Calculated properties

At the hybrid DFT (HSE06) level, CaMg3Ti4O12 (space group Pm) (remark: doubtful: the cell and its end members may not have kept one structure) shows an energy of mixing from CaTiO3 and MgTiO3 in the Pnma structure of 18.65 meV/atom.